Simulation summary

Crystal & Symmetry & Case & Method & Remark & Result \\
\hline
orthorhombic Zr2ScCo3 & Immm, no. 71 & using the Zr2ScRh3 cell parameters & GGA-PBEsol & - & DOS near EF (about ±0.2 eV) 0.869 states/eV per atom \\
Au2CuIn & Fm-3m & - & r2SCAN+rVV10 & - & DOS near EF (about ±0.2 eV) 0.253 states/eV per atom; average Fermi velocity 13.92 10⁵ m/s \\
PdTaF6 & Fm-3m & at 6 GPa & optB88-vdW & doubtful: the average over energy may be far from the value at the Fermi level itself, and can even change the other way & DOS near EF (about ±0.2 eV) 0.918 states/eV per atom \\
tetragonal SrAuAl2Ge & I4mm, no. 107 & - & GGA-PBEsol & - & DOS near EF (about ±0.2 eV) 0.252 states/eV per atom \\
FeB-type hafnium monosilicide & - & - & LDA & - & DOS near EF (about ±0.2 eV) 0.224 states/eV per atom \\
tetragonal IrCoAl2 & P4/mmm, no. 123 & (001) plane strained biaxially by +2% & GGA-PBEsol & - & DOS near EF (about ±0.2 eV) 0.321 states/eV per atom; average Fermi velocity 3.974 10⁵ m/s; spin polarization near EF 16.15 %; largest local magnetic moment (spin contribution) 0.319 μB; strain energy 11.50 meV atom⁻¹; average in-plane stress (tensile positive) 7.432 GPa \\
orthorhombic RuNiCu5Al & Pmm2, no. 25 & - & LDA & - & DOS near EF (about ±0.2 eV) 0.765 states/eV per atom \\
rhombohedral PdCo3GeSi3 & R3, no. 146 & - & GGA-PBEsol & - & DOS near EF (about ±0.2 eV) 0.438 states/eV per atom \\
trigonal YScAu2Si2 & P3m1, no. 156 & - & WC & - & DOS near EF (about ±0.2 eV) 0.495 states/eV per atom \\
cubic Ca3ZnO & Pm-3m, no. 221 & - & r2SCAN+rVV10 & - & DOS near EF (about ±0.2 eV) 0.557 states/eV per atom \\
rhombohedral LaY2B6 & R-3m, no. 166 & (0001) plane strained biaxially by +3% & HSEsol & - & DOS near EF (about ±0.2 eV) 0.327 states/eV per atom \\
CdZnS2 & P4/mmm & - & r²SCAN & - & DOS near EF (about ±0.2 eV) 0.149 states/eV per atom \\